| compound | case | functional | remark | surface-normal component of the infrared intensity per cell [km/mol] |
|---|---|---|---|---|
| α-cristobalite SiO2(101) with 4.9 single silanols per nm² | band of the O-H stretch of hydrogen-bonded OH bonded to Si (one mode per cell) at the reacting site after the step O-Ru(C5H5)* + H2O + H2O → O-Ru(OH)* + CpH + H2O (earlier: RuCp2 binds at O-H and loses Cp as CpH), 1.6 nm² cell | PBEsol | not checked against measurements; the product may have lower forms | 180 |